We ran r²SCAN on molybdenum incorporated on the aluminum sublattice (MoAl) in Al3InP4 (No. 215) (an ordered alloy) and found that its Bader charge on Mo for defect charge state q = +2 is 1.15 e and its Bader charge on Mo for defect charge state q = +1 is 1.10 e.